Calculated properties

## amorphous HfO₂ with 6.7 × 10¹⁴ F atoms/cm², reaction Ru(tmm)(CO)3 → Ru(tmm)(CO)2* + CO (Ru(tmm)(CO)3 = tricarbonyl(trimethylenemethane)ruthenium) at a full inhibitor layer of aniline (bound by aniline → aniline*; 3.3 per nm²), 10 Pa gas pressure, 1.19 nm² cell
transition-state theory on HSE06-D3(BJ)//r²SCAN+rVV10 results
remark: not checked against measurements; from a constrained structure, not a true saddle; one patch of a glass that a learned potential made; the slab has a lower form; with estimated vibrations
Arrhenius E_a of the reaction from the adsorbed state at 250 °C: 2.58 eV
log10[k(250 °C)/s⁻¹] for the adsorbed precursor state reacting: -12.2
log k_b (base 10, backward reaction, s⁻¹) at 250 °C: 6.3
log10 of the reaction probability at 250 °C: -24.8

## amorphous SiO₂ with 4.1×10¹⁴ OH/cm², reaction [C6H5O3P]H* + MoO2Cl2 → [C6H5O3P]MoO2Cl* + HCl at a full inhibitor layer of phenylphosphonic acid (bound by PhPO3H2 + OH* → PC6H6O3* + H2O; 3.4 per nm²), less one molecule per cell,, 10 Pa gas pressure, 1.45 nm² cell
transition-state theory on HSE06-D3(BJ)//r²SCAN+rVV10 results
remark: not checked against measurements; a chelated product may be lower; one patch of a glass that a learned potential made; the slab has a lower form; with estimated vibrations
log10 of the site-normalised net rate (s⁻¹) at 250 °C, parallel reactions not considered: 2.2
log10 of the site-normalised net rate (s⁻¹) at 400 °C, parallel reactions not considered: 2.1
log10 of the site-normalised net rate (s⁻¹) at 550 °C, parallel reactions not considered: 1.6

## bare (100) face of TiN, reaction [C6H6N]* + NiCp2 → C5H5* + [C6H6N]Ni(C5H5) (NiCp2 = bis(cyclopentadienyl)nickel) at a full inhibitor layer of aniline (bound by aniline → C6H6N* + ½ H2; 4.5 per nm²), 10 Pa gas pressure, 1.78 nm² cell
transition-state theory on r²SCAN+rVV10 results
remark: not checked against measurements; a structure isn't fully relaxed; from a constrained structure, not a true saddle; its electronic state is in doubt; the final products' energy is unknown; with estimated vibrations
log10 of the site-normalised net rate (s⁻¹) at 150 °C, parallel reactions not considered: -46.2
log10 of the site-normalised net rate (s⁻¹) at 250 °C, parallel reactions not considered: -37.4
log10 of the site-normalised net rate (s⁻¹) at 350 °C, parallel reactions not considered: -31.3

## pristine Cu(111), HfCl4 adsorbed on a full inhibitor layer of octylphosphonic acid (bound by OctPO3H2 → PC8H18O3* + ½ H2; 5.4 per nm²), simulation cell cross-section 1.48 nm²
r²SCAN+rVV10 results
smallest separation between an Hf atom of the molecule and an H atom of an inhibitor: 2.82 Å
vertical distance of the precursor's Hf above the undisturbed layer's highest heavy atom: 3.2 Å
total Bader charge of the adsorbed molecule: 0.00 e

## bare Ru(0001), reaction Si(OH)(OtBu)3 → Si(OH)(OtBu)2* + OtBu* (Si(OH)(OtBu)3 = tris(tert-butoxy)(hydroxy)silane) at a full inhibitor layer of butanethiol (bound by BuSH → C4H9S* + ½ H2; 5.7 per nm²), less one molecule per cell,, 1.57 nm² cell, gas at 10 Pa
transition-state theory on rev-vdW-DF2//r²SCAN+rVV10 results
remark: not checked against measurements; from a constrained structure, not a true saddle; the final products' energy is unknown; with estimated vibrations
log10 of the site-normalised net rate (s⁻¹) at 150 °C, parallel reactions not considered: -84.8
log10 of the site-normalised net rate (s⁻¹) at 250 °C, parallel reactions not considered: -69.4
log10 of the site-normalised net rate (s⁻¹) at 350 °C, parallel reactions not considered: -58.9

## pristine W(110), reaction HfCl4 → HfCl3* + Cl* at a full inhibitor layer of butanethiol (bound by BuSH → C4H9S* + ½ H2; 6.1 per nm²), less one molecule per cell,, simulation cell cross-section 1.48 nm²
r²SCAN+rVV10 results
remark: not checked against measurements; the inhibitors move aside, over an unknown barrier; the reference layer relaxed to a lower form
energy of the adsorbed products relative to the separated reactants: -0.96 eV

## amorphous Ta2O5 with 4.7 OH per nm², carrying the product of Ru(PhEt)(Et-chd) → RuC8H12* + C8H10* (and then C8H10 leaves to the gas), reaction Ru(Et-chd)* + H2 → Ru(H2)* + Et-chd (with the co-reactant's H-H bond parted), simulation cell cross-section 1.27 nm²
r²SCAN+rVV10 results
remark: not checked against measurements; one patch of a glass that a learned potential made; the precursor's own reaction is doubtful; the slab has a lower form
net reaction energy with reactants and products at infinite separation: 0.97 eV

## amorphous TiO₂ with 4.1×10¹⁴ OH/cm², bis(acetylacetonato)dicarbonylruthenium adsorbed, simulation cell cross-section 1.46 nm²
ωB97M-V//r²SCAN+rVV10 results
remark: not checked against measurements; a lower, reacted state exists; one patch of a glass that a learned potential made
molecular ΔE_ads (negative for binding): -1.42 eV

## hydroxylated ZrO₂(1̄11) in the monoclinic phase, with 4.5 bridging OH/nm², reaction MoCl5 → MoCl4* + Cl* at a full inhibitor layer of ethanol (bound by EtOH + OH* → C2H5O* + H2O; 4.5 per nm²), simulation cell cross-section 1.33 nm²
optB88-vdW//r²SCAN+rVV10 results
remark: not checked against measurements; in the adsorbed product the ligand only bridges to the surface
energy of the adsorbed products relative to the separated reactants: -1.07 eV

## native oxide of Co metal (wurtzite CoO(0001) model, 5.7 bridging OH groups per nm²), tricarbonyl(trimethylenemethane)ruthenium adsorbed on a full inhibitor layer of (dimethylamino)trimethylsilane (bound by SiMe3(NMe2) + H* → SiC3H9* + C2H7N; 2.8 per nm²), 10 Pa gas pressure, 1.40 nm² cell
transition-state theory on rev-vdW-DF2//r²SCAN+rVV10 results
remark: not checked against measurements; this method nearly closes the oxide's gap; with estimated vibrations
log10 θ_eq of the intact molecule at 250 °C, neglecting reactions: -11.3

## amorphous Si₃N₄ surface with 4.3 NH₂ nm⁻² and 4.3 NH nm⁻², reaction [C4H10O3Si]H* + Ru(EtCp)2 → [C4H10O3Si]Ru(EtCp)* + EtCpH (Ru(EtCp)2 = bis(ethylcyclopentadienyl)ruthenium) at a full inhibitor layer of butyltrihydroxysilane (bound by Si(nBu)(OH)3 + NH2* → SiC4H11O3* + NH3; 3.4 per nm²), 10 Pa gas pressure, 1.16 nm² cell
transition-state theory on optB88-vdW//r²SCAN+rVV10 results
remark: not checked against measurements; its edge-sharing tetrahedra may be unusually reactive; one patch of a glass that a learned potential made; the slab has a lower form; with estimated vibrations
log10 of the rate coefficient for desorption of the gaseous product in s⁻¹ at 250 °C: 10.8

## amorphous MoO₃ with 4.1 OH/nm² (model of the native oxide on Mo), reaction RuCp2 → C10H9Ru* + H* (by C-H scission, and then H2O leaves to the gas, taking the surface's OH with it; RuCp2 = bis(cyclopentadienyl)ruthenium), simulation cell cross-section 1.46 nm²
optB88-vdW//r²SCAN+rVV10 results
remark: not checked against measurements; a structure isn't fully relaxed; one patch of a glass that a learned potential made; the path was followed in a higher electronic state
energy of the adsorbed products relative to the separated reactants: -1.09 eV
by-product desorption energy: 1.67 eV

## (110)-oriented Mo with a (2×1) superstructure of O in threefold hollows (one O per two surface Mo atoms), reaction MoCl5 → MoCl4* + Cl* at a full inhibitor layer of butanethiol (bound by BuSH → C4H9S* + ½ H2; 5.0 per nm²), less one molecule per cell,, 10 Pa gas pressure, 1.82 nm² cell
transition-state theory on optB88-vdW//r²SCAN+rVV10 results
remark: not checked against measurements; a product has no bond to the surface, and might desorb; an unconfirmed saddle; each molecule is taken to wait as the bound ion; the reference layer relaxed to a lower form; with estimated vibrations
log k_b (base 10, backward reaction, s⁻¹) at 400 °C: 11.6

## NH₂/H-terminated Si(100)-(2×1) (one of each per dimer, all NH₂ on the same side of the dimer row), bis(ethylcyclopentadienyl)ruthenium adsorbed on a full inhibitor layer of butanethiol (bound by BuSH + NH2* → C4H9S* + NH3; 3.4 per nm²), simulation cell cross-section 1.18 nm²
transition-state theory on optB88-vdW//r²SCAN+rVV10 results
remark: not checked against measurements; with estimated vibrations
activation energy for molecular desorption from the Arrhenius equation at 250 °C: 0.78 eV
log10 of the rate coefficient for molecular desorption in s⁻¹ at 150 °C: 8.9
log10 of the rate coefficient for molecular desorption in s⁻¹ at 250 °C: 10.7
log10 of the rate coefficient for molecular desorption in s⁻¹ at 350 °C: 11.9

## Ru(0001) surface covered by disordered RuO₂ with 3.8 OH/nm² (Ru native-oxide model), reaction Hf(NEtMe)4 → C12H31HfN4* + H* (by C-H scission; Hf(NEtMe)4 = tetrakis(ethylmethylamido)hafnium), simulation cell cross-section 1.57 nm²
optB88-vdW//r²SCAN+rVV10 results
remark: r2SCAN+rVV10 missed its lab check on barriers; a structure isn't fully relaxed; its electronic state is in doubt; one patch of a glass that a learned potential made
TS energy relative to separated reactants: -2.41 eV

## amorphous Al₂O₃ with 7.2×10¹⁴ OH/cm², reaction MoCl5 → MoCl4* + Cl* at a full inhibitor layer of FC6H4NH2 (bound by FC6H4NH2 + OH* → C6H5NF* + H2O; 3.6 per nm²), less one molecule per cell,, simulation cell cross-section 1.11 nm²
r²SCAN+rVV10 results
remark: an unconfirmed saddle; one patch of a glass that a learned potential made; the slab has a lower form
d_TS(Mo–O), reacting atoms: 2.21 Å
d_TS(Cl–Al), reacting atoms: 2.24 Å
d_TS(Mo–Cl), reacting atoms: 3.22 Å
d_TS(O–Al), reacting atoms: 1.90 Å

## clean (001) surface of C54-TiSi₂, reaction MoCl5 → MoCl4* + Cl* at a full inhibitor layer of ethanol (bound by EtOH → C2H5O* + H*; 5.1 per nm²), 10 Pa gas pressure, 1.57 nm² cell
transition-state theory on optB88-vdW//r²SCAN+rVV10 results
remark: not checked against measurements; from a constrained structure, not a true saddle; the inhibitors move aside, over an unknown barrier; the slab has a lower form; the top may be a constrained point on the way into the layer; with estimated vibrations
log k_b (base 10, backward reaction, s⁻¹) at 400 °C: 6.4